Computed values

r2SCAN gives LaMgMnSi2 (I-4m2) a La 5d orbital occupancy per atom of 2.4, a band center ε_5d − EF of occupied La states of -2.58 eV, a La 4f orbital occupancy per atom of 0.2, a band center ε_4f − EF of occupied La states of -1.86 eV, a Mn 3d orbital occupancy per atom of 5.6 and a band center ε_3d − EF of occupied Mn states of -3.30 eV. r2SCAN predicts that MgRhCu2 (I-4m2) has a Rh 4d orbital occupancy per atom of 8.9, a band center ε_4d − EF of occupied Rh states of -2.00 eV, a Cu 3d orbital occupancy per atom of 9.8 and a band center ε_3d − EF of occupied Cu states of -2.73 eV. r2SCAN+U gives AgBiCoF6 (P-31c) a Co 3d orbital occupancy per atom of 7.1, a VBM-referenced center of mass of the occupied Co 3d partial DOS of -2.58 eV, a F 2p orbital occupancy per atom of 5.7 and a VBM-referenced center of mass of the occupied F 2p partial DOS of -4.23 eV. r2SCAN predicts that Nb2MnFe5B2 (P4/mbm) has a Nb 4d orbital occupancy per atom of 4.2, a band center ε_4d − EF of occupied Nb states of -2.90 eV, a Mn 3d orbital occupancy per atom of 5.8, a band center ε_3d − EF of occupied Mn states of -2.01 eV, a Fe 3d orbital occupancy per atom of 6.8 and a band center ε_3d − EF of occupied Fe states of -2.26 eV. r2SCAN predicts that MgAg5Sn (C2/c) has an Ag 4d orbital occupancy per atom of 9.9, a band center ε_4d − EF of occupied Ag states of -5.07 eV, a Sn 5s orbital occupancy per atom of 1.7, a band center ε_5s − EF of occupied Sn states of -7.43 eV, a Sn 5p orbital occupancy per atom of 3.3 and a band center ε_5p − EF of occupied Sn states of -3.16 eV. r2SCAN gives TlHSeO3 (P-1) a Se 4p orbital occupancy per atom of 2.2, a VBM-referenced center of mass of the occupied Se 4p partial DOS of -5.02 eV, an O 2p orbital occupancy per atom of 4.9 and a VBM-referenced center of mass of the occupied O 2p partial DOS of -3.07 eV. r2SCAN predicts that ScCuBi2 (P4/nmm) has a Bi 6p orbital occupancy per atom of 3.6 and a band center ε_6p − EF of occupied Bi states of -3.35 eV. r2SCAN predicts that Ba3Au2Zn3 (Cmcm) has a Ba 5p orbital occupancy per atom of 6.0, a band center ε_5p − EF of occupied Ba states of -14.16 eV, an Au 5d orbital occupancy per atom of 9.8, a band center ε_5d − EF of occupied Au states of -4.75 eV, a Zn 3d orbital occupancy per atom of 10 and a band center ε_3d − EF of occupied Zn states of -7.52 eV. r2SCAN predicts that MgIrGa5 (P4/mmm) has an Ir 5d orbital occupancy per atom of 8.1, a band center ε_5d − EF of occupied Ir states of -3.49 eV, a Ga 4s orbital occupancy per atom of 1.1, a band center ε_4s − EF of occupied Ga states of -6.79 eV, a Ga 4p orbital occupancy per atom of 2.2 and a band center ε_4p − EF of occupied Ga states of -4.26 eV. r2SCAN gives Hf3ZrN (Pm-3m) a Hf 5d orbital occupancy per atom of 2.8, a band center ε_5d − EF of occupied Hf states of -1.79 eV, a Zr 4d orbital occupancy per atom of 3.1, a band center ε_4d − EF of occupied Zr states of -1.14 eV, a N 2p orbital occupancy per atom of 4.1 and a band center ε_2p − EF of occupied N states of -4.84 eV. r2SCAN+U+rVV10 gives MnIn2SnI6 (R3) a Mn 3d orbital occupancy per atom of 5.2, a VBM-referenced center of mass of the occupied Mn 3d partial DOS of -4.34 eV, an In 5s orbital occupancy per atom of 2.0, a VBM-referenced center of mass of the occupied In 5s partial DOS of -2.65 eV, an In 5p orbital occupancy per atom of 0.9 and a Sn 5s orbital occupancy per atom of 2.0. r2SCAN gives TiCoNiRh (Pmmm) a Ti 3d orbital occupancy per atom of 2.9, a band center ε_3d − EF of occupied Ti states of -2.53 eV, a Co 3d orbital occupancy per atom of 7.7, a band center ε_3d − EF of occupied Co states of -2.41 eV, a Ni 3d orbital occupancy per atom of 8.8 and a band center ε_3d − EF of occupied Ni states of -1.94 eV. r2SCAN predicts that V6Zn2C (P-62m) has a V 3d orbital occupancy per atom of 4.0, a band center ε_3d − EF of occupied V states of -1.55 eV, a Zn 3d orbital occupancy per atom of 9.9, a band center ε_3d − EF of occupied Zn states of -7.14 eV, a C 2p orbital occupancy per atom of 3.5 and a band center ε_2p − EF of occupied C states of -4.50 eV. r2SCAN predicts that Ca2FeNi3P4 (P-4m2) has a Fe 3d orbital occupancy per atom of 6.8, a band center ε_3d − EF of occupied Fe states of -2.81 eV, a Ni 3d orbital occupancy per atom of 8.9, a band center ε_3d − EF of occupied Ni states of -2.42 eV, a P 3p orbital occupancy per atom of 4.0 and a band center ε_3p − EF of occupied P states of -4.31 eV. r2SCAN predicts that DyCoGe (Pnma) has a Dy 5d orbital occupancy per atom of 2.3, a band center ε_5d − EF of occupied Dy states of -2.47 eV, a Co 3d orbital occupancy per atom of 7.8, a band center ε_3d − EF of occupied Co states of -1.96 eV, a Ge 4s orbital occupancy per atom of 1.3 and a band center ε_4s − EF of occupied Ge states of -9.04 eV. r2SCAN gives CoPd6Zn (P4/mmm) a Co 3d orbital occupancy per atom of 7.5, a band center ε_3d − EF of occupied Co states of -2.76 eV, a Pd 4d orbital occupancy per atom of 9.4, a band center ε_4d − EF of occupied Pd states of -2.74 eV, a Zn 3d orbital occupancy per atom of 10 and a band center ε_3d − EF of occupied Zn states of -6.99 eV. r2SCAN predicts that Hf2Al3Ge2 (C2/m) has a Hf 5d orbital occupancy per atom of 3.3, a band center ε_5d − EF of occupied Hf states of -2.49 eV, an Al 3p orbital occupancy per atom of 2.0, a band center ε_3p − EF of occupied Al states of -4.28 eV, a Ge 4s orbital occupancy per atom of 1.3 and a band center ε_4s − EF of occupied Ge states of -8.73 eV. r2SCAN gives Ti4AuInN2 (P-6m2) a Ti 3d orbital occupancy per atom of 2.7, a band center ε_3d − EF of occupied Ti states of -2.55 eV, an Au 5d orbital occupancy per atom of 9.6, a band center ε_5d − EF of occupied Au states of -4.84 eV, an In 5s orbital occupancy per atom of 1.1 and a band center ε_5s − EF of occupied In states of -5.96 eV. r2SCAN gives Ba2PtHfO6 (Fm-3m) a Ba 5p orbital occupancy per atom of 5.9, a VBM-referenced center of mass of the occupied Ba 5p partial DOS of -11.07 eV, a Pt 5d orbital occupancy per atom of 7.6, a VBM-referenced center of mass of the occupied Pt 5d partial DOS of -3.85 eV, a Hf 5d orbital occupancy per atom of 1.9 and a VBM-referenced center of mass of the occupied Hf 5d partial DOS of -3.83 eV. r2SCAN predicts that Ti12Ga3Sn (Pmmm) has a Ti 3d orbital occupancy per atom of 2.9, a band center ε_3d − EF of occupied Ti states of -1.31 eV, a Ga 4s orbital occupancy per atom of 1.2, a band center ε_4s − EF of occupied Ga states of -6.98 eV, a Ga 4p orbital occupancy per atom of 2.8 and a band center ε_4p − EF of occupied Ga states of -2.48 eV. r2SCAN gives MgPd4In (Cmmm) a Pd 4d orbital occupancy per atom of 9.5, a band center ε_4d − EF of occupied Pd states of -2.72 eV, an In 5s orbital occupancy per atom of 1.2, a band center ε_5s − EF of occupied In states of -6.56 eV, an In 5p orbital occupancy per atom of 2.3 and a band center ε_5p − EF of occupied In states of -3.66 eV. r2SCAN predicts that Sr5AgZn2 (I4/mcm) has an Ag 4d orbital occupancy per atom of 9.9, a band center ε_4d − EF of occupied Ag states of -4.75 eV, a Zn 3d orbital occupancy per atom of 10 and a band center ε_3d − EF of occupied Zn states of -7.30 eV. r2SCAN gives Tl4UO2(CO3)3 (C2/c) a Tl 6s orbital occupancy per atom of 1.9, a VBM-referenced center of mass of the occupied Tl 6s partial DOS of -2.58 eV, a Tl 6p orbital occupancy per atom of 0.5, a VBM-referenced center of mass of the occupied Tl 6p partial DOS of -3.41 eV, a U 6d orbital occupancy per atom of 1.7 and a VBM-referenced center of mass of the occupied U 6d partial DOS of -3.98 eV. r2SCAN+rVV10 predicts that ordered AuInSe1.5S0.5 (C2) has an Au 5d orbital occupancy per atom of 9.6, a VBM-referenced center of mass of the occupied Au 5d partial DOS of -2.97 eV, an In 5s orbital occupancy per atom of 1.0, a VBM-referenced center of mass of the occupied In 5s partial DOS of -5.87 eV, an In 5p orbital occupancy per atom of 1.6 and a Se 4p orbital occupancy per atom of 4.5.